Simulation summary

zinc oxide, (10-10) plane strained biaxially by -2.25% / DD-r2SCANH / calculated smallest direct gap 3.365 eV; vs experiment: unstrained ZnO (P63mc): band gap 3.4 eV (0 K)
Cd6SeTe5 (R3) / r2SCAN+D3(BJ) (remark: doubtful) / orientationally averaged electronic relative permittivity εr,∞ 7.219 / long-wavelength refractive index n∞ averaged over polarisation directions 2.687
Hf4SiC2S (P-6m2) / AM05 / average DOS within approximately ±0.2 eV of the Fermi level 0.318 states/eV per atom
GeAlGaO4 (Cc) / r2SCAN meta-GGA / ε(0) 8.2
SnLiCo2 (Fm-3m), lattice parameters set to Co2FeSn values / rMS-RPBEl / net magnetization 0.00 μ_B/atom
Sc2MgO4 (Fd-3m) / HSE06 hybrid DFT / calculated electronic band gap 5.73 eV
MgNi2In (P4/mmm) / r2SCAN meta-GGA / 300 K lattice-scattering resistivity in the basal plane 8.298 uOhm cm / c-axis resistivity due to electron-phonon scattering at 300 K 6.780 uOhm cm / electron-phonon coupling strength λ 0.245 / electron mean free path at 300 K 13.46 nm
AgCuMgSiSe4 (I-4) / GGA-PBEsol / ω_max(Γ) of the simulation cell 398.2 cm^-1 / mixing energy relative to MgCu2SiSe4 and MgAg2SiSe4 in the I-42m structure 1.251 meV atom⁻¹ / hole effective mass mh* harmonically averaged over directions 0.281 m_0 / Hill-averaged shear modulus GH 19.04 GPa / polycrystalline Young's modulus (Hill) 51.83 GPa / ν_VRH 0.361